DFT results

* NaLuS2 (space group R-3m), biaxial ε_∥ = +1.5%, (0001) plane: DFT-PBEsol static dielectric constant 13.8